DFT results

Compound  Symmetry  Case  Theory  Remark  Result
rutile-based superlattice of TiO2 and SnO2 layered parallel to the (100) plane  -  3/3 cation-layer sequence, zero stress, sp. gr. P2  r2SCAN+rVV10  not checked against measurements  mean bond distance around Ti 1.954 angstrom; minimum bond length around Ti 1.872 angstrom; effective CN of Ti atoms 5.5; maximum displacement of titanium atoms from their ideal sites 0.19 angstrom; mean bond distance around Sn 2.046 angstrom; minimum bond length around Sn 2.034 angstrom
dititanium nitride (Ti2N)  P42/mnm  Ru in solid solution, chemical potentials bounded by the elemental phases or spontaneous vacancy formation, competing compounds not considered  r2SCAN meta-GGA  this method missed its lab check  equilibrium activation energy for diffusion by the Ti vacancy mechanism, relative to its most stable site (Ti-rich limit) 6.16 eV; Q (V_Ti mechanism, equilibrium, N-rich, from the most stable site) 3.95 eV
reaction cyclo[C(C(C)(CH2))CH(O)CC(C)CHCH]* → CH2C(C)CCHCHC(C)CCHO* on Ru(0001)  -  -  r2SCAN+rVV10//rev-vdW-DF2  not checked against measurements  reaction energy with each species adsorbed separately -0.61 eV
interstitial C near the interface of SiO2 with the ±c faces of 4H-SiC  -  interface 2 between 4H-SiC (C face, (000-1)) and amorphous SiO2, 0.9 Å into the SiO2, bonded to 2 O + 1 Si at charge +1, to 2 O + 2 Si at charge -2  HISS  one site in one model; includes a wider rearrangement of the stack; the defect moves or rebonds away from this site; not converged with the cell's size; its depth differs with its charge; the same calculation in HSE06 missed its lab check  defect effective U parameter centered on charge state -1 0.68 eV